Computed values

According to r²SCAN, tetragonal zirconium ruthenium rhodium boride ZrRuRh₂B (P4/mmm) has a phonon-limited resistivity at 300 K of 36.4 μΩ cm.
At the PBEsol+DMFT level, BaNiO3 (P63mc) (+0.8% uniaxial strain along [1-100]) shows a computed band gap of 1.85 eV.
At the HSE06 level, rhombohedral nickel(II) stannate (R3̄) (-2.25% uniaxial strain along [11-20]) shows a computed band gap of 3.37 eV.
According to r²SCAN+rVV10, tetragonal Pd-Ag-Sn compound Pd₂AgSn (P4/mmm) (on the lattice of Au2AgSn) (remark: doubtful) has a mean Fermi velocity of 7.259 10⁵ m/s.
According to PET-MAD-S 1.6 (machine-learned potential), orthorhombic molybdenum diphosphide (Cmc2₁) (+2% biaxial strain in the (100) plane) has a volume of 15.2 Å³/atom.
According to r²SCAN+D3(BJ), monoclinic sodium lanthanum actinium telluride Na₃LaAc₂Te₆ (C2/m) has a volume of 35.5 Å³/atom.
According to GGA-PBEsol, trigonal Au-Al compound Au₂Al₃ (P3̄m1) has a lowest optical phonon at the zone centre (negative if imaginary) of 40.49 cm⁻¹.
According to GGA-PBEsol, trigonal indium aluminum nitride InAlN₂ (P3m1) (+1.5% uniaxial strain along [0001], other dimensions held) has a hole mass (harmonic mean over directions) of 0.364 m_e, an energy relative to the unstrained cell of 2.857 meV/atom and a uniaxial stress, positive in tension of 4.901 GPa.
At the GGA-PBEsol level, monoclinic Sr₅Te₃SSe (Cm) (remark: doubtful) shows a mean electron mass of 0.36 m_e.
According to GGA-PBEsol, monoclinic Co-Ni-Al compound Co₂NiAl₃ (C2/m) (-1.5% biaxial strain in the (001) plane) (remark: without LO-TO splitting) has a top optical phonon of 426 cm-1.
According to MACE-MPA-0 (machine-learned potential), tetragonal strontium titanium antimonide SrTiSb (I4/mmm) (+1% biaxial strain in the (110) plane, other dimensions held) (remark: without LO-TO splitting) has a top optical phonon of 163 cm-1.
According to MACE-MPA-0 (machine-learned potential), RbYRuH6 (F-43m) (remark: doubtful: the cell is unstable against strain in DFT) has a bulk modulus of 59 GPa.
At the HISS level, orthorhombic AgPS (Pnma) shows a computed smallest direct gap of 1.398 eV.
According to r²SCAN, zincblende magnesium selenide has a volume of 26.2 Å³/atom.
According to HSE06, tetragonal yttrium iridium phosphide YIrP₂ (I4̄m2) has a volume of 17.9 Å³/atom.
According to rVV10, rhombohedral Bi₃SbSe₂Te₄ (R3m) has a volume of 33.4 Å³/atom.
At the r²SCAN+D3(BJ)-ATM level, rhombohedral barium bismuth niobium oxide Ba₂BiNbO₆ (R3̄) (-1% biaxial strain in the (0001) plane) shows a lowest optical phonon at the zone centre (negative if imaginary) of -42.76 cm⁻¹, a mean electronic relative permittivity of 5.455, a long-wavelength refractive index (mean over directions) of 2.336 and a birefringence (extraordinary less ordinary index) of -0.011.
At the GGA-PBEsol level, Nb2MoO8 (Cmm2) (remark: without LO-TO splitting) shows a top optical phonon of 936 cm-1.
At the r²SCAN level, In4PAs3 (P-4m2) shows an elastic constant C33 of 86.57 GPa, an elastic constant C44 of 40.23 GPa, a Poisson's ratio (Hill average) of 0.285, a Vickers hardness (empirical estimate) of 4.581 GPa, a longitudinal speed of sound in a polycrystal of 4.346 km/s and a transverse speed of sound in a polycrystal of 2.383 km/s.
According to MACE-MPA-0 (machine-learned potential), orthorhombic Ta-Au compound TaAu (Cmme) (at 20 GPa) (remark: doubtful: it relaxed to a cell whose proportions differ from the given one's by over 8%) has a volume of 16.3 Å³/atom.
At the HSE06 level, rhombohedral strontium carbonate (R3m) (-2.25% biaxial strain in the (11-20) plane, other dimensions held) shows a computed smallest direct gap of 6.582 eV, an energy relative to the unstrained cell of 6.656 meV/atom and a mean in-plane stress, positive in tension of -3.295 GPa.
According to PET-MAD-S 1.6 (machine-learned potential), tetragonal lanthanum rhodium lead silicide La₄Rh₄PbSi₃ (I4mm) (on the lattice of Y4Rh4PbSi3) has a lowest optical phonon at the zone centre (negative if imaginary) of 68.80 cm⁻¹.
According to rVV10, monoclinic yttrium scandium sulfide YScS₃ (C2/m) has a bulk modulus of 39 GPa.
At the r²SCAN level, rhombohedral CaCoPH (R3̄m) shows a density of 3.789 g/cm³, a mean distance to the nearest neighbour of 1.981 Å, a lattice constant a of 3.696 Å, a lattice constant c of 29.11 Å and a mean distance from the Co site to its first shell of neighbours of 1.570 Å.